Calculations on Cl substituting for Cu at the coincidence interface of Al-terminated θ-CuAl2(001) with N-terminated WC-type TaN(0001) (one solute atom per 1.08 nm², matched at 3:15 surface cells, rotated by 15°, TaN strained by 0.1% and -3.7%) with DFT (r2SCAN) (remark: not checked against measurements; an idealized interface, with no sites tried inside the TaN; the solute relaxes over 1 Å off that site) yield a segregation energy from its most stable form, off the lattice sites beside an empty Cu site, in bulk CuAl2 (negative if bound) (most stable site) of -2.52 eV.